DFT results

Task: estimate the r2SCAN+rVV10 result for monoclinic C4H10Cl2N2NiO2 in #14.
Answer: abs(CQ) for Ni 11.8 MHz, highest Ni NQR frequency 6.02 MHz, oxygen electric field gradient (Vzz) -14.5 ×10²¹ V/m², EFG asymmetry parameter η at the O site 0.62, abs(CQ) for O 8.98 MHz and highest O NQR frequency 2.53 MHz

Q: What does r2SCAN meta-GGA give for tetragonal MgMn2S4 in #141?
A: The abs(CQ) for Mn is 10.8 MHz, the highest Mn NQR frequency is 3.10 MHz, the sulfur electric field gradient (Vzz) is -3.78 ×10²¹ V/m², the EFG asymmetry parameter η at the S site is 0.14, the abs(CQ) for S is 6.35 MHz and the highest S NQR frequency is 3.18 MHz.